[PBEsol] Rb2LiRhBr6 in P-3m1, +3% [11-20] uniaxial strain: energy relative to the unstrained cell = 1.617 meV/atom, uniaxial stress, positive in tension = 0.551 GPa